Computed values

Calculations on a neutral missing platinum atom (v_{Pt}) (site 1 of 5) in Pt5Ni3Si8 [Pm] (32-atom cell) with DFT (PBEsol) yield a density of states within about 0.4 eV of the Fermi energy of 0.256 states/eV per atom. With DFT-LDA, we obtain for cubic Ti2C a density of states within about 0.4 eV of the Fermi energy of 0.525 states/eV per atom. Calculations on a neutral missing nickel atom (v_{Ni}) in Fe7Ni [R-3m] (32-atom cell) with DFT (PBEsol) yield a density of states within about 0.4 eV of the Fermi energy of 1.077 states/eV per atom, a spin polarization P close to the Fermi level of -2.10 %, a total spin magnetic moment of the cell of 67.04 μB and a largest atomic spin magnetic moment of 2.560 μB. Calculations on Sr2FeNiO6 [Fm-3m] with HSE06 hybrid DFT yield a density of states within about 0.4 eV of the Fermi energy of 0.136 states/eV per atom and a largest atomic spin magnetic moment of 3.322 μB. Calculations on Ga substituting for Zn (8-fold site) in Ca2Ag4Zn3Al [C222] (1 in 9) with HSE06 hybrid DFT (remark: doubtful) yield a density of states within about 0.4 eV of the Fermi energy of 0.330 states/eV per atom. With vdW-DF2, we obtain for NiCr2Te4 [I41/amd] a density of states within about 0.4 eV of the Fermi energy of 0.592 states/eV per atom, a spin polarization P close to the Fermi level of 19.83 % and a largest atomic spin magnetic moment of 3.073 μB. With DFT-LDA, we obtain for a neutral Au interstitial in Y2Pt3AuAl4 [P-4m2] (30-atom cell) a density of states within about 0.4 eV of the Fermi energy of 0.513 states/eV per atom. Calculations on Zn2Cu3NiSe8 [Imm2] with TM yield a density of states within about 0.4 eV of the Fermi energy of 0.753 states/eV per atom. Calculations on Ir2NiCu2Al3 [Cmm2] with r²SCAN+rVV10 yield a density of states within about 0.4 eV of the Fermi energy of 0.488 states/eV per atom. With r²SCAN+rVV10, we obtain for gallium substituting for germanium (Ga_{Ge}) in Fe3Co4Ge2 [P-3m1] (1 in 8) a density of states within about 0.4 eV of the Fermi energy of 0.379 states/eV per atom, a spin polarization P close to the Fermi level of -19.01 %, a total spin magnetic moment of the cell of 58.6 μB and a largest atomic spin magnetic moment of 3.087 μB. Calculations on Au substituting for Pd (site 1 of 2) in La8PtPd5 [I-4] (1 in 10) with v2-sregTM yield a density of states within about 0.4 eV of the Fermi energy of 1.030 states/eV per atom. With HISS, we obtain for WIrRh2 [Amm2] a density of states within about 0.4 eV of the Fermi energy of 0.452 states/eV per atom.